Formula  Space group  System  Method  Remark  Result
La4Sb3Bi  I4/mmm  Si substituting for Sb (site 2 of 2), 1 in 12  HSE06  doubtful: it includes the strain energy of another functional's geometry  ΔE$_{sub}$ 2.39 eV
ordered Ba$_{0.75}$Sr$_{0.25}$MgAg  Amm2  -  PET-OMat-S (machine-learned potential)  -  bulk modulus K 23 GPa
KBiO$_{2}$  C2/c  (100) face, 9.6 Å film  HSE06  -  specific surface energy 0.43 J/m2
Cs$_{2}$Cd$_{2}$AsBi  P4mm  Ga-on-Cd substitution, 1 in 8  vdW-DF-C09  -  mean density of states in a window of roughly ±0.4 eV centred on E$_{F}$ 0.116 states/eV per atom
NbSeI3  C2/c  -  HSE06+D3  -  theoretical widest band gap in the vicinity of the Fermi level 1.586 eV; theoretical ε(lowest unoccupied) − ε(highest occupied) 1.586 eV
W3VS6Se2  Imm2  neutral Se-on-W antisite (next to 6 S), 24-atom cell, from the pure elements  rVV10  -  defect formation energy 4.64 eV
Y3Ir2NiAl3  P31m  neutral Al interstitial, 27-atom cell  r2SCAN  -  maximum host-atom displacement 0.875 Å
Rh$_{3}$CuGa$_{4}$  C2/m  Mn-on-Rh substitution (12-fold site), 1 in 12  r2SCAN  -  unit-cell parameter a 5.742 Å; unit-cell parameter b 5.741 Å; lattice parameter c 7.214 Å; avg. dopant–NN distance (12 neighbors) 2.717 Å; relative change in mean atomic volume 0.254 %
ZnWO4  -  (001) film, about 8 Å thick ({101} on the underlying tetragonal axes)  HSE12  -  electron affinity 4.62 eV
AgPS  Pnma  (100) face, 5.9 Å film  optB88-vdW  doubtful: it includes the strain energy of another functional's geometry  specific surface energy 0.40 J/m2
ordered NbNiGe$_{0.5}$Si$_{0.5}$  P4mm  neutral Si-on-Ge antisite defect, 24-atom cell, from the pure elements  SCAN+rVV10  doubtful: it includes the strain energy of another functional's geometry  defect formation energy -0.42 eV
RhB (rhodium monoboride)  P6$_{3}$/mmc  -  LDA  -  mean density of states in a window of roughly ±0.2 eV centred on E$_{F}$ 0.135 states/eV per atom
Ni6Au2Sn4BiSb  P1  -  PET-OMat-S (machine-learned potential)  -  polycrystalline transverse sound velocity 1.889 km/s; Debye temperature from elastic constants 240.9 K
Cs$_{2}$TlSb  P2$_{1}$/m  -  LDA  doubtful: the gap is so narrow that the bands may be inverted  m$_{e}$* 0.54 mₑ
Pt4ZnAl3  I4/mmm  -  PBEsol  -  bulk modulus K 205 GPa
ordered LaLuTeSe$_{0.5}$S$_{0.5}$  P2/m  -  r2SCAN  -  density 7.505 g/cc; mean nearest-neighbor separation 2.889 Å; unit-cell parameter a 7.355 Å; unit-cell parameter b 4.193 Å; lattice parameter c 7.540 Å; interaxial angle β in the conventional cell 108.9 deg